DFT results

Task: estimate the rev-vdW-DF2//r2SCAN+rVV10 result for the etch step *PdBr + *Br → PdBr2(g) (the Pd is an adatom, and takes Br from the terrace) on Pd(111) with 3.8 Br per nm² on its terrace (1.05 nm² cell) (remark: not checked against measurements; its electronic state is in doubt; the open-shell product is less sure; the saddle may be that of another motion).
Answer: highest overall barrier between any state and a later state, with the desorption step counted 3.65 eV

Q: What does HSE06 on r2SCAN geometries give for an O atom (bonded to 3 In and 1 Ga; 3.41 Å from the defect) at interstitial H (charge +1; as a hydroxyl; nearest metals Ga at 2.5 Å, In at 2.5 Å, In at 2.6 Å, In at 2.6 Å and In at 3.1 Å) in a-InGaO (In:Ga = 3:1) (remark: such values missed their lab check; a learned potential made the glass)?
A: The ¹⁷O quadrupole coupling C_Q (eQV_zz/h) is -3.09 MHz.